hydroxylated (111) surface of MgO with a bridging OH coverage of 13.1 nm⁻², C atom (in CF; bonded to F, and to O of the surface) of reacted CF2 (split into CHFO (with OH from the slab, with no bond to the surface) and F (on Mg)), at a coverage of 1.09/nm²; r²SCAN+rVV10 (remark: other products may be lower); bond length C-F: 1.34 Å; bond length C-O (to the surface): 1.27 Å; height above the adsorbate-free surface's top heavy atom: 2.7 Å